DFT results

With rev-vdW-DF2//r2SCAN+rVV10, we obtain for CO on Si0.5Ge0.5(100) where every dimer has OH on its Si atom and H on its Ge atom, these alternating sides along the row (coverage 0.82 per nm², reacted: its C on 1 Ge and 1 Si, inserted into a surface bond, and in the surface 1 Ge-Si bond opened) (remark: not checked against measurements; one random arrangement of the alloy; other products may be lower) a reactive chemisorption energy, gas-phase reference (negative = exothermic) of -0.42 eV.
With scalar-relativistic r2SCAN, we obtain for an isolated pair of neutral Sc and Os atoms (lowest electronic state found, relative to the separate atoms) (remark: not checked against measurements) an E_int at R = 0.3 Å of 9009.1 eV, an E_int at R = 0.35 Å of 6026.9 eV, an E_int at R = 0.4 Å of 4131.6 eV, an E_int at R = 0.45 Å of 2894.8 eV, an E_int at R = 0.5 Å of 2080.2 eV and an E_int at R = 0.6 Å of 1144.3 eV.